Relaxed structures from a DFT study of these cases:
- an O vacancy with added N near the interface of amorphous HfO2 on amorphous Al2O3
- an O vacancy near the interface of amorphous HfO2 on amorphous Al2O3

They can include metastable forms and reference structures, such as a clean host or a free molecule. Learned potentials proposed many of the starting structures, and made any amorphous part.

A periodic cell (Al52Hf40NO157, charge +2, net moment 1 μB), relaxed in r2SCAN:
250
Lattice="11 0 0 0 11 0 0 0 23.3476" pbc="T T T"
Al 3.32 7.161 0.031
O 0.764 4.518 0.149
Hf 0.067 6.555 0.24
Hf 1.207 9.496 0.318
Hf 4.702 2.306 0.436
O 2.443 0.168 0.525
O 9.684 3.095 0.522
O 3.768 5.452 0.541
O 7.11 7.266 0.646
Hf 8.185 1.856 0.827
Hf 4.531 9.993 0.959
O 10.049 8.213 1.149
Hf 8.082 8.946 1.092
O 1.742 7.611 1.202
O 4.433 7.816 1.337
O 8.585 10.985 1.483
O 7.515 4.986 1.583
O 0.987 1.924 1.663
Hf 5.411 5.815 1.803
O 6.316 9.815 1.813
O 4.442 1.137 2
O 5.093 3.751 1.951
O 10.23 5.654 2.032
Hf 0.084 3.755 2.116
O 0.888 9.864 2.339
Hf 2.335 0.676 2.706
O 7.118 1.779 2.684
O 3.456 9.911 2.654
O 1.704 4.398 2.95
Hf 2.95 7.973 3.07
Hf 10.729 8.279 3.107
O 8.45 9.037 3.17
Hf 8.472 5.272 3.325
O 3.986 6.269 3.361
Hf 7.363 10.862 3.362
O 9.549 3.465 3.497
O 6.62 6.459 3.477
Hf 5.277 2.586 3.634
O 1.236 7.127 3.712
O 3.48 1.735 4.1
O 9.445 6.978 4.155
O 7.074 3.969 4.322
O 1.227 0.801 4.389
O 8.941 0.514 4.504
Hf 2.603 5.117 4.509
O 4.487 4.175 4.566
Hf 7.49 7.944 4.722
O 6.351 9.731 4.753
Hf 8.375 2.479 4.96
O 3.232 8.445 4.989
O 10.796 9.104 4.953
O 6.42 1.542 5.172
Hf 10.749 0.048 5.437
O 1.885 3.452 5.443
Hf 5.762 5.532 5.463
O 7.795 6.028 5.657
O 5.767 7.524 5.851
Hf 2.587 1.543 5.977
O 10.09 5.076 6.028
O 1.386 6.003 6.027
Hf 10.557 7.153 6.042
Hf 4.647 9.213 6.05
O 4.132 0.177 6.143
O 10.346 2.056 6.117
O 8.578 8.605 6.234
O 3.891 5.604 6.607
O 4.223 2.688 6.8
O 8.167 3.12 6.84
O 1.409 10.95 6.787
Hf 0.666 4.066 6.884
Hf 5.619 1.209 7.169
O 0.941 8.151 7.276
O 6.32 4.922 7.353
Hf 8.435 5.09 7.371
O 9.897 10.636 7.417
O 7.685 0.814 7.575
Hf 2.537 6.891 7.645
Hf 7.911 9.826 7.601
O 5.872 10.071 7.736
O 1.62 2.364 7.771
O 9.617 6.902 7.817
O 3.732 8.582 7.866
Hf 9.429 1.764 7.97
Hf 4.632 4.154 8.134
O 10.102 3.813 8.285
O 1.694 5.093 8.311
Hf 0.665 9.874 8.312
O 3.966 0.79 8.821
O 5.878 2.561 8.76
O 4.119 5.906 9.289
O 0.156 0.695 9.407
O 8.379 5.471 9.43
O 8.34 9.251 9.408
Hf 2.167 1.534 9.518
Hf 4.33 9.803 9.477
O 3.34 3.356 9.62
O 2.175 10.203 9.706
O 1.924 7.126 9.785
Hf 9.348 7.342 9.844
O 9.159 2.115 9.921
O 10.915 8.673 9.865
O 5.846 8.395 10.095
Hf 2.3 5.164 10.228
Hf 9.705 4.113 10.26
Hf 5.146 2.074 10.583
O 0.842 3.737 10.606
O 5.734 10.993 10.584
Hf 4.798 6.887 10.927
O 5.379 4.04 10.981
O 10.449 6.007 10.979
O 3.603 8.633 11.122
Hf 7.198 9.666 11.132
Hf 1.506 8.663 11.223
Hf 10.197 0.64 11.267
O 3.347 1.458 11.275
O 8.399 7.883 11.554
O 8.236 0.302 11.772
N 8.281 4.089 11.798
O 0.897 1.551 11.929
O 3.208 5.948 11.961
O 9.118 3.074 12.139
O 6.313 6.242 12.094
O 10.996 10.006 12.087
Al 1.045 3.259 12.279
Al 6.45 4.342 12.286
O 6.37 2.32 12.617
Al 10.696 6.184 12.735
O 1.09 7.333 12.789
Al 2.659 1.223 12.872
Al 7.499 7.249 13.002
O 6.776 9.04 13.014
Al 8.118 1.537 13.222
O 0.491 4.654 13.152
O 2.101 10.512 13.295
O 2.358 3.003 13.416
O 9.891 0.961 13.525
O 9.03 6.108 13.505
O 4.242 0.679 13.636
Al 2.776 6.619 13.617
Al 0.341 10.735 13.852
O 6.659 4.57 14.04
O 3.538 8.219 13.996
Al 5.602 1.643 14.112
Al 3.582 10.049 14.285
O 7.013 0.568 14.376
Al 8.387 4.59 14.36
O 8.602 2.853 14.481
O 4.405 5.888 14.451
Al 6.818 9.817 14.62
Al 1.505 4.111 14.769
O 6.796 7.268 14.776
O 0.873 1.268 14.918
Al 10.226 2.165 14.986
Al 4.921 7.57 15.017
O 1.963 5.849 15.057
Al 5.356 4.633 15.214
O 10.766 9.723 15.187
O 5.188 9.528 15.285
O 5.197 2.81 15.427
O 10.804 3.873 15.44
O 8.17 9.261 15.626
O 3.096 10.86 15.802
O 2.394 3.22 16.038
O 8.437 5.291 15.984
Al 8.169 7.423 15.988
Al 2.193 1.369 16.094
O 9.966 7.162 16.184
O 9.646 1.223 16.346
Al 9.294 10.447 16.395
Al 10.261 5.276 16.543
Al 0.071 8.525 16.473
O 4.29 7.344 16.671
Al 2.322 6.317 16.81
O 5.841 4.929 16.938
Al 4.336 10.347 17.042
O 1.639 7.985 17.118
Al 5.516 2.4 17.196
O 5.357 0.722 17.423
O 7.253 2.891 17.404
Al 7.598 4.702 17.44
O 0.761 5.588 17.387
O 7.328 7.229 17.546
O 8.015 0.014 17.645
Al 8.521 1.69 17.601
O 10.354 9.722 17.633
O 2.529 1.573 17.786
Al 2.569 3.412 17.82
Al 5.572 7.639 17.845
O 3.203 5.201 17.907
O 9.647 4.444 18.035
O 5.489 9.35 18.041
O 2.949 10.104 18.219
O 4.418 3.184 18.445
Al 4.891 4.999 18.508
Al 2.111 8.685 18.689
Al 6.813 10.321 18.7
O 1.199 3.564 18.967
Al 0.203 5.058 19.061
O 7.633 5.177 19.145
O 9.146 2.098 19.165
O 5.304 6.604 19.211
Al 10.693 10.405 19.244
Al 2.69 0.527 19.288
Al 7.992 7.05 19.324
O 7.596 8.926 19.533
O 0.856 0.666 19.551
Al 8.855 3.89 19.645
O 9.703 6.988 19.552
O 0.691 9.028 19.687
O 3.067 7.943 19.943
O 1.114 6.297 19.987
O 6.704 0.479 20.122
Al 1.002 2.327 20.215
O 2.755 2.008 20.33
O 5.368 4.456 20.302
Al 3.983 3.228 20.426
O 9.455 10.809 20.405
Al 0.009 7.607 20.477
Al 8.278 1.312 20.559
O 10.314 4.266 20.581
O 3.792 10.665 20.557
Al 2.693 6.34 20.793
O 7.874 3.087 20.915
Al 5.726 6.119 21.015
O 7.256 7.029 21.05
O 2.986 4.56 21.128
Al 7.239 8.773 21.242
Al 3.984 8.909 21.152
Al 5.292 0.338 21.279
O 5.08 2.274 21.456
O 5.653 9.405 21.6
Al 6.402 3.519 21.677
O 4.32 6.99 21.733
O 0.477 2.421 21.919
O 0.111 8.132 22.192
Al 9.559 10.653 22.15
O 8.495 1.036 22.334
Al 10.39 3.88 22.363
O 1.947 6.364 22.447
O 6.383 5.128 22.455
O 8.407 9.331 22.453
O 9.458 5.566 22.73
O 3.12 8.971 22.792
Al 2.517 4.574 22.908
O 0.101 10.975 22.895
O 5.199 0.419 23.053
O 2.83 2.81 23.233
Al 1.356 1.551 23.269
O 6.642 2.745 23.329
Al 7.796 5.763 23.327

A periodic cell (Al52Hf40NO157, charge +1, net moment 2 μB), relaxed in r2SCAN:
250
Lattice="11 0 0 0 11 0 0 0 23.3476" pbc="T T T"
Al 7.783 5.731 -0.001
Al 3.307 7.159 0.034
O 0.755 4.511 0.151
Hf 0.053 6.55 0.245
Hf 1.191 9.493 0.342
Hf 4.696 2.29 0.443
O 2.423 0.162 0.543
O 9.674 3.081 0.52
O 3.759 5.449 0.538
O 7.109 7.251 0.64
Hf 8.174 1.84 0.82
Hf 4.513 9.989 0.982
O 10.052 8.224 1.146
Hf 8.067 8.937 1.091
O 1.735 7.598 1.193
O 4.418 7.825 1.339
O 8.588 10.974 1.473
O 7.491 4.972 1.603
O 0.98 1.93 1.675
Hf 5.376 5.813 1.838
O 6.313 9.816 1.802
O 4.425 1.13 2.008
O 5.073 3.745 1.953
O 10.206 5.65 2.029
Hf 0.065 3.76 2.136
O 0.883 9.847 2.357
O 7.083 1.765 2.642
Hf 2.343 0.706 2.739
O 3.443 9.923 2.681
O 1.668 4.398 2.996
Hf 2.905 7.988 3.089
Hf 10.677 8.29 3.13
O 8.444 9.019 3.167
O 3.924 6.276 3.328
Hf 8.444 5.261 3.355
Hf 7.365 10.872 3.367
O 9.54 3.47 3.525
O 6.594 6.449 3.497
Hf 5.287 2.612 3.657
O 1.192 7.143 3.727
O 3.468 1.811 4.111
O 9.438 6.963 4.182
O 7.068 3.949 4.34
O 1.249 0.821 4.421
O 8.956 0.506 4.474
Hf 2.602 5.121 4.541
O 4.503 4.227 4.573
Hf 7.482 7.927 4.732
O 6.336 9.714 4.715
Hf 8.386 2.465 5.009
O 3.23 8.438 5.003
O 10.792 9.108 4.978
O 6.443 1.523 5.147
Hf 10.761 0.066 5.46
O 1.878 3.491 5.509
Hf 5.769 5.526 5.565
O 7.8 6.001 5.673
O 5.76 7.529 5.872
Hf 2.607 1.593 6.042
Hf 4.656 9.258 6.027
O 4.155 0.22 6.08
O 10.285 2.026 6.126
O 10.144 5.11 6.101
O 1.45 6.055 6.064
Hf 10.622 7.184 6.077
O 8.557 8.614 6.229
O 3.906 5.604 6.681
O 4.29 2.757 6.832
O 1.409 10.994 6.811
O 8.163 3.166 6.858
Hf 0.714 4.152 7
Hf 5.63 1.235 7.19
O 0.974 8.191 7.34
Hf 8.473 5.102 7.423
O 9.902 10.614 7.415
O 7.711 0.828 7.527
O 6.365 4.989 7.455
Hf 7.921 9.834 7.597
Hf 2.625 6.942 7.702
O 5.882 10.112 7.682
O 1.624 2.426 7.799
O 9.626 6.942 7.834
O 3.738 8.684 7.872
Hf 9.445 1.764 8.019
O 10.131 3.779 8.342
Hf 4.717 4.15 8.282
O 1.498 5.358 8.444
Hf 0.669 9.931 8.357
O 3.91 0.83 8.676
O 5.924 2.542 8.82
O 4.112 5.934 9.282
O 0.025 0.826 9.355
O 8.394 9.224 9.386
Hf 4.304 9.976 9.437
O 8.447 5.468 9.486
Hf 2.187 1.676 9.612
O 3.256 3.502 9.602
O 2.137 10.361 9.729
O 8.901 2.18 9.934
Hf 9.446 7.335 9.851
O 0.011 8.664 9.919
O 2.277 7.316 9.974
O 5.792 8.485 10.039
Hf 2.269 5.201 10.302
O 5.885 0.014 10.407
Hf 9.731 4.027 10.359
O 0.909 3.699 10.519
Hf 5.484 2.033 10.751
Hf 4.496 7.192 10.86
O 5.402 4.034 10.982
O 10.566 5.993 10.963
Hf 7.243 9.639 11.065
O 3.651 1.481 11.226
Hf 10.187 0.862 11.271
O 3.634 9.01 11.256
Hf 1.514 8.902 11.369
O 8.388 7.846 11.511
O 1.242 1.419 11.627
N 8.067 4.444 11.693
O 8.265 0.281 11.75
O 10.15 2.778 12.044
O 3.224 5.954 12.024
O 6.065 6.557 12.101
O 10.958 10.113 12.092
Al 0.888 3.151 12.227
Al 6.286 4.808 12.202
O 6.445 2.084 12.617
Al 2.729 1.185 12.73
Al 10.768 6.201 12.719
O 1.09 7.432 12.822
Al 7.455 7.345 12.968
O 6.85 9.115 13.007
O 0.711 4.753 13.075
O 2.104 10.441 13.228
Al 8.092 1.355 13.267
O 2.25 2.878 13.375
O 9.046 6.097 13.437
O 4.241 0.628 13.631
O 9.827 0.793 13.635
Al 2.726 6.608 13.629
O 6.602 4.585 13.932
Al 0.312 10.684 13.855
O 3.531 8.187 14.002
Al 5.607 1.575 14.127
O 8.626 2.844 14.229
Al 8.355 4.57 14.215
Al 3.571 10.013 14.262
O 7.011 0.521 14.5
O 4.388 5.853 14.483
Al 1.523 4.087 14.676
O 6.795 7.284 14.746
Al 6.818 9.766 14.658
O 0.842 1.203 14.904
Al 10.211 2.13 14.898
Al 4.899 7.532 15.017
O 1.95 5.837 15.078
Al 5.357 4.599 15.19
O 10.778 9.657 15.196
O 10.8 3.846 15.328
O 5.177 9.49 15.288
O 5.214 2.788 15.396
O 8.184 9.223 15.648
O 3.074 10.818 15.777
O 8.414 5.213 15.889
Al 2.181 1.345 16.042
O 2.383 3.202 15.995
Al 8.168 7.391 15.966
O 9.95 7.104 16.172
O 9.604 1.244 16.301
Al 9.31 10.442 16.366
Al 10.246 5.205 16.472
Al 0.05 8.475 16.485
O 4.292 7.335 16.679
Al 2.283 6.273 16.813
O 5.842 4.898 16.914
Al 4.33 10.311 17.014
O 1.615 7.939 17.137
Al 5.505 2.38 17.175
O 5.326 0.706 17.375
O 7.241 2.862 17.382
Al 7.614 4.672 17.4
O 0.722 5.535 17.366
O 7.329 7.183 17.524
Al 8.513 1.672 17.589
O 10.348 9.709 17.626
O 8.022 10.994 17.638
O 2.498 1.549 17.747
Al 2.54 3.386 17.788
Al 5.576 7.622 17.839
O 3.185 5.174 17.9
O 9.596 4.396 17.973
O 5.503 9.336 18.033
O 2.946 10.076 18.204
O 4.407 3.162 18.42
Al 4.884 4.977 18.482
Al 2.104 8.663 18.687
Al 6.837 10.284 18.696
O 1.167 3.543 18.947
Al 0.17 5.046 19.043
O 7.621 5.145 19.119
O 9.141 2.07 19.155
O 5.297 6.581 19.197
Al 10.685 10.383 19.239
Al 2.681 0.511 19.258
Al 7.995 7.005 19.306
O 0.849 0.643 19.545
O 9.714 6.921 19.521
O 7.623 8.89 19.515
Al 8.831 3.857 19.623
O 0.675 8.999 19.679
O 3.056 7.927 19.945
O 1.114 6.268 19.971
O 6.698 0.45 20.107
Al 0.992 2.309 20.204
O 2.746 1.997 20.295
O 5.354 4.438 20.286
Al 3.973 3.213 20.41
O 9.449 10.787 20.403
Al 8.268 1.286 20.548
Al 0.002 7.572 20.468
O 3.775 10.653 20.544
O 10.285 4.246 20.563
Al 2.687 6.321 20.791
O 7.849 3.056 20.889
Al 5.718 6.099 21.005
O 7.251 7.005 21.023
O 2.978 4.54 21.128
Al 7.237 8.747 21.225
Al 3.971 8.899 21.151
Al 5.279 0.319 21.267
O 5.068 2.252 21.438
O 5.651 9.389 21.56
Al 6.388 3.497 21.663
O 4.316 6.975 21.729
O 0.476 2.414 21.914
O 0.081 8.103 22.178
Al 9.546 10.634 22.15
O 8.483 1.019 22.323
Al 10.381 3.873 22.36
O 6.39 5.108 22.433
O 1.938 6.354 22.44
O 8.39 9.314 22.445
O 9.444 5.545 22.731
O 3.108 8.967 22.79
Al 2.509 4.566 22.909
O 0.086 10.962 22.898
O 5.172 0.398 23.044
O 2.825 2.8 23.236
Al 1.346 1.548 23.283
O 6.628 2.728 23.314

A periodic cell (Al52Hf40NO157, charge +3), relaxed in r2SCAN:
250
Lattice="11 0 0 0 11 0 0 0 23.3476" pbc="T T T"
Al 3.317 7.16 0.035
O 0.761 4.513 0.151
Hf 0.065 6.55 0.248
Hf 1.213 9.495 0.321
Hf 4.703 2.289 0.431
O 2.444 0.166 0.534
O 9.682 3.089 0.522
O 3.764 5.455 0.552
O 7.107 7.257 0.641
Hf 8.184 1.847 0.82
Hf 4.532 9.99 0.977
Hf 8.078 8.936 1.094
O 1.746 7.612 1.199
O 10.051 8.213 1.16
O 4.43 7.822 1.344
O 8.589 10.98 1.488
O 7.506 4.986 1.59
O 0.986 1.924 1.666
Hf 5.407 5.821 1.805
O 6.322 9.81 1.824
O 5.089 3.751 1.946
O 4.44 1.136 2.005
O 10.211 5.641 2.033
Hf 0.076 3.75 2.121
O 0.895 9.875 2.345
Hf 2.338 0.688 2.716
O 7.113 1.782 2.677
O 3.459 9.921 2.678
O 1.698 4.412 2.946
Hf 2.939 7.988 3.078
Hf 10.714 8.321 3.12
O 8.464 9.045 3.179
Hf 8.475 5.283 3.322
O 3.981 6.287 3.366
Hf 7.385 10.876 3.355
O 9.555 3.48 3.532
O 6.621 6.471 3.489
Hf 5.285 2.605 3.626
O 1.218 7.156 3.715
O 3.488 1.758 4.108
O 9.452 6.991 4.172
O 7.078 3.985 4.338
O 1.229 0.835 4.404
O 8.949 0.549 4.515
Hf 2.605 5.129 4.495
O 4.492 4.194 4.563
Hf 7.491 7.959 4.73
O 6.354 9.756 4.75
Hf 8.377 2.509 5.003
O 3.229 8.451 5.01
O 10.794 9.136 4.978
O 6.436 1.576 5.192
Hf 10.749 0.085 5.448
O 1.876 3.475 5.444
Hf 5.757 5.553 5.471
O 7.794 6.05 5.676
O 5.763 7.55 5.859
Hf 2.607 1.589 5.99
O 1.396 6.027 6.019
Hf 10.56 7.184 6.049
Hf 4.654 9.248 6.035
O 10.088 5.113 6.073
O 4.138 0.214 6.153
O 10.325 2.069 6.186
O 8.568 8.632 6.248
O 3.899 5.627 6.613
O 1.42 0.005 6.808
O 4.241 2.744 6.834
O 8.168 3.166 6.887
Hf 0.677 4.111 6.887
Hf 5.638 1.255 7.147
O 0.946 8.166 7.289
O 6.336 4.992 7.387
Hf 8.427 5.134 7.392
O 9.907 10.644 7.427
O 7.718 0.848 7.602
Hf 2.578 6.909 7.623
Hf 7.92 9.859 7.617
O 5.876 10.125 7.742
O 1.626 2.428 7.785
O 9.598 6.949 7.846
O 3.72 8.644 7.871
Hf 9.444 1.793 8.037
Hf 4.707 4.186 8.212
O 10.128 3.822 8.309
O 1.623 5.186 8.339
Hf 0.678 9.89 8.29
O 5.905 2.545 8.749
O 3.931 0.861 8.836
O 4.055 5.972 9.232
O 0.076 0.751 9.394
Hf 4.309 9.899 9.443
Hf 2.117 1.607 9.534
O 8.394 5.493 9.492
O 8.372 9.348 9.453
O 3.359 3.405 9.674
O 2.143 10.284 9.719
O 1.964 7.207 9.854
Hf 9.378 7.402 9.851
O 10.925 8.73 9.878
O 5.856 8.463 10.05
O 9.136 2.229 10.084
Hf 9.74 4.172 10.231
Hf 2.257 5.22 10.235
O 5.722 0.066 10.583
Hf 5.078 2.127 10.561
O 0.893 3.69 10.551
O 5.556 4.18 10.673
Hf 4.741 6.986 10.849
O 10.535 6.05 10.949
O 3.638 8.738 11.12
Hf 7.148 9.702 11.112
Hf 1.541 8.74 11.239
Hf 10.197 0.571 11.253
O 3.285 1.475 11.285
O 8.359 7.888 11.54
O 8.204 0.365 11.829
O 0.819 1.538 11.948
O 3.269 5.951 11.949
O 6.204 6.289 12.092
O 10.946 9.959 12.113
Al 1.003 3.272 12.259
O 9.814 3.454 12.283
N 8.749 4.154 12.27
Al 6.073 4.442 12.291
O 5.902 2.547 12.549
Al 10.787 6.247 12.707
O 1.142 7.404 12.802
Al 2.591 1.186 12.872
Al 7.441 7.266 12.961
O 6.738 9.057 12.992
O 0.722 4.799 13.082
O 2.077 10.421 13.232
Al 8.199 1.216 13.427
O 2.306 2.956 13.41
O 9.076 6.048 13.403
O 9.907 0.795 13.605
Al 2.772 6.595 13.601
O 4.15 0.647 13.664
Al 0.353 10.624 13.878
O 6.634 4.564 13.975
O 3.546 8.18 13.978
Al 5.466 1.692 14.063
Al 8.361 4.457 14.24
O 6.848 0.545 14.327
Al 3.548 9.999 14.283
O 8.58 2.691 14.378
O 4.423 5.844 14.425
Al 6.749 9.774 14.624
Al 1.551 4.1 14.741
O 6.81 7.263 14.737
O 0.902 1.187 14.899
Al 10.273 2.093 14.973
Al 4.903 7.532 15.012
O 1.998 5.835 15.072
Al 5.379 4.622 15.229
O 10.775 9.643 15.221
O 10.796 3.832 15.292
O 5.152 9.475 15.296
O 5.171 2.821 15.422
O 8.155 9.274 15.587
O 3.043 10.77 15.807
O 8.438 5.168 15.878
O 2.366 3.178 16.035
Al 8.158 7.429 15.963
Al 2.202 1.317 16.096
O 9.935 7.109 16.142
O 9.65 1.187 16.34
Al 9.304 10.402 16.415
Al 10.237 5.205 16.473
Al 0.06 8.451 16.509
O 4.302 7.302 16.666
Al 2.311 6.273 16.824
O 5.868 4.916 16.933
Al 4.318 10.301 17.043
Al 5.506 2.367 17.182
O 1.63 7.931 17.15
O 5.327 0.693 17.343
O 0.728 5.532 17.339
O 7.248 2.842 17.365
Al 7.637 4.646 17.399
O 7.341 7.207 17.516
Al 8.516 1.654 17.6
O 8.012 10.976 17.637
O 10.336 9.661 17.656
O 2.534 1.537 17.784
Al 2.566 3.376 17.82
Al 5.58 7.611 17.841
O 3.204 5.166 17.907
O 9.608 4.381 17.966
O 5.501 9.325 18.041
O 2.946 10.069 18.233
O 4.428 3.157 18.434
Al 4.908 4.97 18.504
Al 2.11 8.653 18.709
Al 6.84 10.264 18.716
O 1.176 3.542 18.946
Al 0.18 5.048 19.039
O 7.634 5.141 19.11
O 9.139 2.067 19.159
O 5.318 6.579 19.206
Al 2.689 0.501 19.296
Al 8.006 6.997 19.31
Al 10.695 10.374 19.26
O 9.73 6.909 19.507
O 7.63 8.875 19.529
O 0.853 0.642 19.55
Al 8.842 3.855 19.63
O 0.685 8.995 19.7
O 1.129 6.27 19.961
O 3.076 7.92 19.951
O 6.705 0.45 20.105
Al 0.994 2.312 20.207
O 2.748 1.999 20.316
O 5.369 4.436 20.299
Al 3.982 3.21 20.431
O 9.449 10.785 20.406
Al 0.008 7.562 20.473
Al 8.274 1.287 20.559
O 10.299 4.25 20.558
O 3.791 10.651 20.562
Al 2.697 6.319 20.795
O 7.866 3.061 20.905
Al 5.727 6.099 21.018
O 7.275 6.988 21.041
O 2.991 4.544 21.135
Al 7.253 8.732 21.242
Al 3.991 8.892 21.156
Al 5.298 0.314 21.277
O 5.081 2.25 21.452
O 5.669 9.384 21.571
Al 6.401 3.501 21.673
O 4.329 6.977 21.74
O 0.475 2.416 21.915
O 0.089 8.102 22.185
Al 9.558 10.634 22.153
O 8.491 1.016 22.333
Al 10.388 3.877 22.356
O 1.946 6.357 22.444
O 6.382 5.109 22.454
O 8.406 9.312 22.457
O 9.458 5.553 22.727
O 3.125 8.968 22.793
Al 2.517 4.568 22.916
O 0.102 10.963 22.891
O 5.204 0.397 23.053
O 2.831 2.803 23.236
Al 1.357 1.551 23.271
O 6.64 2.733 23.326
Al 7.795 5.748 23.325
